Calculated properties

Compound; Space group; System; Method; Remark; Only stable charge state q [e]
zinc-blende gallium phosphide; F4̄3m; Al atom occupying a Ga lattice site; DD-RSH-CAM; -; 0.00
β-silicon carbide; -; Ge atom occupying a Si lattice site; DD-RSH-CAM; -; 0.00
rhombohedral Sb2Te3; R-3m; In on Sb's site; r2SCAN+rVV10 with HSE06 band edges; "a further charge may be stable; this method missed its lab check"; 0.00
α-germanium telluride; -; Sn atom occupying a Ge lattice site; r2SCAN+rVV10 with HSE06 band edges; this method missed its lab check; 0.00
tetragonal barium titanate; P4mm; Zr atom occupying a Ti lattice site; r2SCAN with HSE06 band edges; the perfect host is probably unstable at 0 K; 0.00
zinc-blende gallium antimonide; F4̄3m; As atom occupying a Sb lattice site; HSE; -; 0.00
cubic indium oxide; -; Er atom occupying an In lattice site, on the 24d site with 6 O neighbours at a mean 2.19 Å; r2SCAN with HSE06 band edges; a further charge may be stable; 0.00
zinc-blende InSb; F-43m; P on Sb's site; DD-RSH-CAM; this method missed its lab check; 0.00
tantalum(V) nitride; Cmcm; Ar interstitial; r2SCAN with HSE06 band edges; a lower state may be missing; 0.00
boron nitride; F4̄3m; Al atom occupying a B lattice site; DD-RSH-CAM; -; 0.00
zinc telluride; F4̄3m; S atom occupying a Te lattice site; DD-RSH-CAM; -; 0.00
Si2ON2; Cmc21; interstitial Na; HSE; "a lower state may be missing; the carriers may be the host's own; a further charge may be stable; this method missed its lab check"; 1